Computed values

1. Tl8Cd3Zn9Te16 in P2: HSE calculated smallest direct gap 1.93 eV
2. Bi3CaGe3As5O24 in P3, temperature: 300: Boltzmann equation in the hybrid HSE06 average κL at room temperature (HSE06, BTE) 5.93 W m⁻¹ K⁻¹, smallest principal value of the lattice thermal conductivity tensor at room temperature (HSE06) 2.89 W m⁻¹ K⁻¹, lattice thermal conductivity anisotropy κ_max/κ_min at room temperature (HSE06) 2.6, mode-averaged phonon linewidth normalized by frequency at room temperature with the HSE06 hybrid functional 1.2 %, relative coherence contribution to the lattice thermal conductivity at room temperature (BTE, HSE06) 8.50 %
3. MnPo in F-43m: r2SCAN+rVV10 crystallographic density Dx 6.46 g/cm^3, energy relative to the most stable decomposition products 44 meV per atom, E_coh 3.19 eV atom⁻¹
4. Al3Y3La3LiTe2Se12 in P3, (01-11) surface plane: r2SCAN+rVV10 specific surface energy 0.71 J/m²
5. BeMn3Re2 in Cmcm, gap: HSE06: Meep, on r2SCAN mask-induced best-focus difference between two pitches 12.5 nm, contrast of the reticle's dense line/space pattern 91.8 %
6. Ga2NiCu5S8 in Imm2: r2SCAN, from the optical spectrum ħω_p (Drude) 1.84 eV
7. SnMgBi2S5 in P3m1: r²SCAN volume 24.7 Å³ per atom
8. HgI2O6 in Pca21: r2SCAN+rVV10 magnetization M 0.00 μB per atom
9. BaGeSi in P3m1: r²SCAN crystallographic density Dx 4.25 g/cm^3, energy relative to the most stable decomposition products 84 meV per atom, E_coh 3.99 eV atom⁻¹
10. GdLuO3 in C2: r²SCAN (remark: without scattering by spins) lattice thermal conductivity along the a axis at room temperature from the Boltzmann transport equation with r2SCAN 9.45 W m⁻¹ K⁻¹, b-axis κl at room temperature obtained by solving the BTE with the r²SCAN functional 9.40 W m⁻¹ K⁻¹, c-axis lattice thermal conductivity at room temperature from the Boltzmann transport equation with r2SCAN 9.59 W m⁻¹ K⁻¹, average lattice thermal conductivity κL at room temperature without isotope scattering (Boltzmann transport equation, r2SCAN) 9.73 W m⁻¹ K⁻¹, phonon thermal conductivity κph in the direction where it is highest, from the Boltzmann equation with r2SCAN at room temperature 10.28 W m⁻¹ K⁻¹
11. Y2SnS5 in Imm2: HSE calculated E_gap 2.44 eV
12. MgSb2 in I4122, temperature: 300: r2SCAN+rVV10 c-axis lattice thermal conductivity at room temperature from the Boltzmann transport equation with r2SCAN 4.22 W m⁻¹ K⁻¹